1. aqueous conversion of [MoO(C6H4O2)(C6H5O2)2] (distorted octahedral, singlet, ligand bound by 4 phenolic O and 1 phenolic OH, protonated at coordinated phenolic O and phenolic O) to [MoO(C6H4O2)(C6H5O2)(C6H6O2)(OH)] (octahedral, singlet, ligand bound by 3 phenolic O and 1 phenolic OH, protonated at coordinated phenolic O and phenolic O ×2), balanced by liquid water; ligand, in any protonation state: catecholate: ωB97M-V/SMD//B3LYP-D4 with no outer waters (remark: not checked against measurements) Gibbs energy change under standard-state conditions at 25 °C 16.7 kJ mol⁻¹
2. amorphous indium gallium zinc oxide with an atomic ratio of In:Ga:Zn = 3:1:1, O atom (bonded to 3 In and 1 Zn; 3.50 Å from the defect) at an O vacancy with one H 2.8 Å away (charge -1; as H on metal; the missing O was bonded to 3 In; the metals nearest to the vacant site are In at 1.6 Å, In at 1.8 Å, In at 2.3 Å, In at 3.2 Å and Ga at 3.6 Å): HSE06 on r2SCAN geometries (remark: such values missed their lab check; a learned potential made the glass; it may ionize in a larger cell; metals trap two of the electrons, and in HSE06 such forms are almost never as stable as charge +1) ¹⁷O NMR quadrupolar coupling parameter C_Q 3.45 MHz
3. gaseous HfH2Cl, name: chlorodihydridohafnium: binary-encounter-Bethe (BEB) theory on G0W0 levels//ωB97X-D3(BJ) (remark: not checked against measurements) k_iz (Maxwellian, T_e = 2 eV) 4.9e-16 m³/s, k_iz (Maxwellian, T_e = 3 eV) 3.3e-15 m³/s, k_iz (Maxwellian, T_e = 5 eV) 1.8e-14 m³/s, k_iz (Maxwellian, T_e = 10 eV) 8.2e-14 m³/s
4. β-Si3N4 (0001) facet functionalized with NH2 at 6.0/nm² and NH at 6.0/nm², C atom (in C4H12N2Si; bonded to 2 H and N) of the adsorbed product of the step N-SiH(NMe2)2* + H → N-SiH(NMe2)(NMeCH2)* + H2 (earlier: SiH(NMe2)3 binds at N-H and loses NMe2 as HNMe2), surface concentration Γ = 0.67 nm⁻²: r2SCAN ΔSCF on r2SCAN+rVV10 geometries (remark: its lab check passed, but had no case like this; the product may have lower forms; less sure, as electrons probably drifted into a level that the hole pulls down; about the mean of a spin-split line) C 1s core-level binding energy (CLBE, from the surface's pre-adsorption vacuum level, aligned to one measured peak) 288.78 eV
5. oxygen-modified germanium (100) (starting surface: clean, p(2×2) asymmetric dimers, amount added: 3.1 atoms/nm²), recoil ejection of O from the surface, primary knock-on atom O, 0.13 Å deeper than the outermost atom, 2 O–Ge bonds to the slab, directed along the normal toward vacuum, 1.28 nm² cell, 0 K: DFT (r2SCAN) mean length of its O–Ge bonds with the surface prior to the kick 1.81 Å, Bader partial charge on the recoil oxygen atom before it is kicked -1.22 e
6. amorphous Ga-Zn-O with Ga:Zn = 2:1, O atom (neighbours Ga at 1.93 Å (which has 4 O), Ga at 1.94 Å (4 O), Zn at 2.03 Å (4 O), Ga at 2.09 Å (5 O); 3.52 Å from the defect) at an O vacancy holding one H (charge +1; as H on metal; the missing O was bonded to 3 Ga; nearest metals Ga at 1.6 Å, Ga at 2.7 Å, Ga at 3.2 Å, Ga at 3.4 Å and Zn at 3.4 Å): LAK on r2SCAN geometries (remark: such values missed their lab check; a learned potential made the glass; the sign means little, as η is near 1) ¹⁷O NMR quadrupolar coupling parameter C_Q -4.21 MHz, quadrupole asymmetry parameter η 0.95
7. Rh_Co defect 0.1 Å beneath the Co/Si-terminated (100) surface of CoSi: rev-vdW-DF2 (remark: this method missed its lab check on pure metals; the clean slab may be magnetic) substitution energy of Rh for Co relative to solid Rh and ferromagnetic bulk Co -0.73 eV
8. clean AlN(10-10) surface, ordered monolayer of the thiol C11H24OS (R-SH → RS* + H*, R = 11-hydroxyundecyl, H* on a surface anion), surface density 3.24 molecules per nm², 1 in each cell: optB88-vdW on rev-vdW-DF2 geometries (remark: this kind of calculation missed its lab check; such changes were mostly too negative) Φ_coated − Φ_uncoated (step in E_vac at zero band bending) -1.71 eV
9. amorphous Ga-Zn-O with Ga:Zn = 5:1, O atom (neighbours Ga at 1.82 Å (which has 4 O), Ga at 1.86 Å (4 O), Zn at 2.03 Å (4 O)), sample 8, generated by quenching, no defect introduced, smeared by 1 eV, energy axis anchored to the peak position measured for ZnO: r2SCAN with a full core hole (remark: such values missed their lab check; a learned potential made the glass) oxygen K-edge XAS onset (0.25 Mb cross-section threshold) 532.56 eV, O K-edge absorption centroid position in the 528–548 eV window 538.65 eV, energy of the 1st of 4 peaks in the oxygen K-edge X-ray absorption spectrum 533.9 eV, position of the 2nd of 4 oxygen K-edge absorption peaks 536.3 eV, energy of the 3rd of 4 absorption maxima at the oxygen K edge 539.3 eV, X-ray absorption peak energy E_p (O K edge, 4th of 4 peaks) 546.6 eV
10. the reaction Si3H8* → SiH3SiH2* + SiH3* on Si-terminated C54-TiSi2(111) precovered with 3.7 N(CH3)2 per nm², 1.36 nm² cell: r2SCAN+rVV10//rev-vdW-DF2 (remark: the same calculation in rev-vdW-DF2 missed its lab check on clean surfaces' barriers; the layer rearranges into a higher form than its reference, and a lower one may exist; a lower path, on which other bonds change too, may exist; it binds differently on the clean surface) difference in gas-referenced transition-state energy between the covered and clean surfaces (covered − clean) 1.48 eV
11. intermediate in the gas-phase ligand-exchange reaction TaHI4 + BH3 → TaH2I3 + BH2I, singlet state, old and new bonds both present: ωB97M-V//ωB97X-D3(BJ) (remark: not checked against measurements) enthalpy relative to the separated reactants at 298 K -83.0 kJ mol⁻¹
12. silicon oxycarbide (amorphous, 9 at% C, 0 at% H, model formula Si42C10O64), reaction Si-O + H2S → Si-SH + H-O of one molecule with one Si-O bond, mean of representative bonds, n = 3: r2SCAN+rVV10 (remark: this method missed its lab check on reaction energies; the glass is a bond-switching model) ΔE_rxn (vs. free molecule + empty glass, negative = favourable) 1.54 eV
13. second transition state in the aqueous oxidation of the Si-C bond of Si(OSiH3)(OH)2-CH3 (a cluster model of a low-k organosilicate) by HO2⁻, 3 further explicit waters, etchant at 1 mol/L, multistep oxidation; at this point: C-O forms, Si-C breaks, O-O breaks and H transfer: ωB97M-V/SMD//B3LYP-D4 (remark: probably too high, as this functional overestimates saddles with a long O-O bond) Wiberg bond index of the Si–C bond to the leaving group 0.45, net atomic charge of the silicon centre from intrinsic atomic orbitals 1.82 e, intrinsic atomic orbital (IAO) charge of the departing carbon -0.77 e
14. rhombohedral BaO3Ti [#160], interstitial Ru atom (Ru_i): hybrid DFT (HSE06) closest ruthenium–oxygen distance, charge state +6 1.71 Å, closest ruthenium–oxygen distance, charge state +5 1.76 Å, closest ruthenium–oxygen distance, charge state +4 1.89 Å, closest ruthenium–oxygen distance, charge state +3 1.92 Å, closest ruthenium–oxygen distance, charge state +2 2.02 Å, closest ruthenium–oxygen distance, charge state +1 2.05 Å
15. amorphous Al2O3 on amorphous InGaZnO4, added S atom (bonded to 1 O at 1.67 Å, 1 Ga at 2.28 Å and 1 In at 2.57 Å; 1.6 Å into the amorphous InGaZnO4 from the interface) at an O vacancy with added S (charge +2; 1.6 Å into the amorphous InGaZnO4 from the interface) in a stack: hybrid DFT (HSE06) (remark: one small model of the interface) ground-state intrinsic atomic orbital charge q_IAO of S 0.28 e
16. reaction AlI* + H* → Al* + HI* on Al/Cu-terminated θ-CuAl2(101): harmonic transition-state theory on RPBE//rev-vdW-DF2 (remark: only an estimate, as no saddle converged) log10(k_f/s⁻¹) at 200 °C, per site at unit coverages -6.3, log10(k_f/s⁻¹) at 300 °C, per site at unit coverages -2.8, log10(k_f/s⁻¹) at 400 °C, per site at unit coverages -0.4, base-10 logarithm of the per-site reverse rate constant in s⁻¹ at 300 °C and unit coverages 10.4